1. triclinic K₂PbVCl₆ in P1̄: r2SCAN+U+rVV10 field gradient Vzz (V) 0.152 ×10²¹ V/m², field gradient's asymmetry (V) 0.63, quadrupole coupling size (V) 0.192 MHz, highest NQR line (V) 0.039 MHz